Calculations on a Ga atom (bonded to 4 O; 3.18 Å from the defect) at interstitial H (charge -1; as H on metal; nearest metals Ga at 1.9 Å, In at 1.9 Å, Ga at 3.2 Å, Ga at 3.2 Å and Ga at 3.4 Å) in amorphous InGaZnO4 with r²SCAN (remark: not checked against measurements; a learned potential made the glass; usually not the lowest form at this charge; includes a lasting rearrangement of the glass; without the cell's charged background, about 0.2 eV higher per unit of positive charge; with the core hole its sign may differ) yield a Ga 1s binding energy shift without final-state effects, relative to the Ga average in the defect-free film of 0.17 eV and an initial-state ΔBE(Ga 1s) vs. the same atom without the defect of 0.06 eV.